DFT results

H_i in amorphous InGaZnO4 generated with a cooling rate of 3 K/ps, charge +1, as a hydroxyl whose O is bonded to Zn at 2.02 Å, In at 2.15 Å, In at 2.46 Å, with the next O 2.21 Å from H
functional: DFT-r2SCAN
remark: a learned potential made the glass; this method's wavenumbers just missed their lab check
harmonic ν(O-H): 3669 cm^-1
O-H bond length: 0.969 angstrom
net Bader charge of H: 0.57 e

a-In-Ga-Zn-O (In:Ga:Zn = 1:2:1) containing an H_i defect, charge -1, as a hydroxyl whose O is bonded to Ga at 1.88 Å, Ga at 2.20 Å, Zn at 2.22 Å, with the next O 2.5 Å from H
functional: DFT-r2SCAN
remark: a learned potential made the glass; this method's wavenumbers just missed their lab check
harmonic ν(O-H): 3686 cm^-1
O-H bond length: 0.969 angstrom
net Bader charge of H: 0.59 e

a-In-Ga-Zn-O (In:Ga:Zn = 1:1:4) containing an H_i defect, charge -1, as a hydroxyl whose O is bonded to Ga at 1.87 Å, Zn at 2.10 Å, Zn at 2.25 Å, with the next O 1.82 Å from H
functional: DFT-r2SCAN
remark: a learned potential made the glass; this method's wavenumbers just missed their lab check
harmonic ν(O-H): 3301 cm^-1
O-H bond length: 0.986 angstrom
net Bader charge of H: 0.62 e

a-In-Ga-Zn-O (In:Ga:Zn = 2:1:3) containing an H_i defect, charge +1, as a hydroxyl whose O is bonded to Zn at 2.03 Å, Zn at 2.19 Å, In at 2.27 Å, with the next O 1.96 Å from H
functional: DFT-r2SCAN
remark: a learned potential made the glass; this method's wavenumbers just missed their lab check
harmonic ν(O-H): 3574 cm^-1
O-H bond length: 0.974 angstrom
net Bader charge of H: 0.59 e